Within HLE16, Cl substituting for Se (site 3 of 7) in In2Ga6Se7S (P3m1) (1 in 21) (remark: doubtful: the moment doesn't fit the electron count, so bands are partly filled on this k-mesh) is found to have a net spin moment of the cell of 0.880 μB and a largest spin moment on one atom of 0.101 μB.

Within AM05, Ti2InN (No. 194) is found to have a density of states within about 0.4 eV of the Fermi level of 0.530 states/eV per atom.

Within DFT (r2SCAN), tellurium substituting for selenium (Te_Se) (3-fold site) in LaZr4Se8 (No. 166) (1 in 16) is found to have a substitution energy of 0.82 eV.

ordered BeSn0.5Si0.5As2 (No. 82) was studied in DFT (r2SCAN), where its calculated widest gap near the Fermi level equals 0.950 eV and its calculated gap between filled and empty levels equals 0.950 eV.

Within PET-OMat-S (machine-learned potential), YOs2Si2 (No. 139) is found to have a volume of 16.9 Å³ per atom.

Within HISS, a neutral Nb vacancy (site 1 of 4) in Nb15Ru (Pm-3m) (32-atom cell) is found to have a density of states within about 0.4 eV of the Fermi level of 0.983 states/eV per atom.

A neutral copper-site vacancy (V_Cu) (next to 6 Cu and 6 Pt) in Pt7Cu5 (No. 25) (36-atom cell, Cu-rich) was studied in hybrid DFT (HSE06) (remark: doubtful: it includes the strain energy of another functional's geometry), where its defect formation energy equals 1.23 eV.

Ta3S4 (No. 176) was studied in DFT (r2SCAN), where its density of states within about 0.4 eV of the Fermi level equals 0.373 states/eV per atom.

Within mBEEF, the (11-20) surface of Ba2AuCu (No. 160) (11.4 Å film) is found to have a work function of 2.57 eV.

A neutral tantalum-site vacancy (V_Ta) in Ti3TaC (No. 12) (30-atom cell) was studied in HISS, where its density of states within about 0.4 eV of the Fermi level equals 0.630 states/eV per atom.

Within N12, ordered ZrAuAl0.5Ga0.5 (No. 115) is found to have a bulk modulus of 124 GPa.

KBaSb (No. 194) was studied in hybrid DFT (HSE06), where its calculated widest gap near the Fermi level equals 0.833 eV and its calculated gap between filled and empty levels equals 0.833 eV.

A (001)-oriented slab of Ta2Rh2In (about 8 Å thick (on the ordered crystal's own axes), with V for the outermost Ta) was studied in DFT (r2SCAN), where its density of states within about 0.2 eV of the Fermi level equals 1.088 states/eV per atom, its spin polarisation near the Fermi level equals 81.82 % and its largest spin moment on one atom equals 2.149 μB.

The (11-20) surface of Fe5Si (P-3m1) (5.9 Å film) was studied in DFT (r2SCAN), where its net moment equals 2.14 μB per atom.

La2Cu4As2P (No. 20) was studied in PET-OMat-S (machine-learned potential), where its energy of formation equals -0.63 eV per atom.

The (10-10) surface of Ti3Co2Cu3 (No. 189) (16.8 Å film) was studied in DFT (PBEsol), where its work function equals 3.99 eV.

Within DFT (PBEsol), Mg3Ga (No. 166) is found to have an elastic constant C33 of 78.58 GPa, an elastic constant C44 of 19.08 GPa, a Poisson's ratio (Hill average) of 0.291, a longitudinal speed of sound in a polycrystal of 4.978 km/s, a transverse speed of sound in a polycrystal of 2.705 km/s and an elastic Debye temperature of 330.8 K.

Within DFT (PBEsol), neutral fluorine in an interstitial position (F_i) in barium monouranate (No. 57) (24-atom cell) is found to have a largest shift of a host atom of 1.041 Å.

Within DFT (PBEsol), Na4Li4HfSnO8 (P-1) (remark: doubtful: it relaxed to a cell whose proportions differ from the given one's by over 8%) is found to have an energy of formation of -2.11 eV per atom.

Within DFT (PBEsol), Au4Cu3 (I4/mmm) is found to have a volume of 14.6 Å³ per atom.

Within PET-OMAD-S (machine-learned potential), the (100) surface of Ta2WMo6 (No. 12) (12.2 Å film) is found to have a surface energy of 3.28 J/m².

Within mBEEF, a neutral astatine-site vacancy (V_At) in MnAt2 (No. 12) (36-atom cell, Mn-rich) (remark: doubtful: it includes the strain energy of another functional's geometry) is found to have a defect formation energy of 1.48 eV.

Phosphorus substituting for sulfur (P_S) (next to 1 Cu and 3 In) in copper indium disulfide (No. 160) (1 in 14) was studied in DFT (r2SCAN), where its substitution energy equals 0.37 eV.

Within r2SCAN+rVV10, a neutral S vacancy (next to 2 Pd and 1 S) in PtPdS4 (P21/c) (24-atom cell, from the pure elements) is found to have a defect formation energy of 2.32 eV.